Simulation summary

r2SCAN+U, scaled to measurement gives MgInAlO4 (P2/m) an energy of Mn⁴⁺'s ²E line from r2SCAN+U of 1.92 eV.